Within r²SCAN+rVV10, MnFe3Co3 [Fmm2, No. 42] (+2.4% uniaxial strain along [010]) is found to have a DOS within ~0.2 eV of E_F of 0.551 states/eV per atom, a spin polarization near the Fermi level of -45.09 % and a largest local magnetic moment (spin contribution) of 3.379 μ_B. Within DFT-PBEsol, CsSbF4 [C2, No. 5] (on the lattice of CsAsF4) (remark: doubtful) is found to have a harmonic mean of the directional hole effective masses of 5.470 m₀. Pb5CdSeTe5 [P3m1] was studied in DFT-HSE06, where its density equals 7.939 g/cm3, its mean nearest-neighbour distance equals 3.145 angstrom, its lattice parameter a equals 4.514 angstrom, its lattice parameter c equals 22.11 angstrom and its average distance from the Cd site to its 6 nearest neighbors equals 3.027 angstrom. Mn2FeCo [Amm2] was studied in DFT-r2SCAN, where its V/N equals 10.2 Å³ per atom. Within PET-MAD-S 1.6 (machine-learned potential), MgHg4S2Se3 [Imm2, No. 44] (remark: without LO-TO splitting) is found to have a highest phonon wavenumber at q = 0 (without LO–TO splitting) of 296 1/cm. Pd3Ni3Ag2AuSn6 [R3, No. 146] (-2% biaxial strain in the (10-10) plane) was studied in PET-OMAD-S (machine-learned potential), where its strain energy equals 8.911 meV atom⁻¹ and its mean in-plane stress σ_∥ (positive = tensile) equals -4.183 GPa. Within DFT-PBEsol, Hf2Ge [I4/mcm, No. 140] (+1.5% uniaxial strain along [001], other dimensions held) (remark: doubtful) is found to have a DOS within ~0.2 eV of E_F of 0.411 states/eV per atom. Mn3Fe2Co2 [Fmmm, No. 69] (+1.6% uniaxial strain along [001]) was studied in DFT-r2SCAN, where its maximum distance from Co to its first-shell neighbors equals 2.952 angstrom and its avg. transverse strain ε_T equals -0.385 %.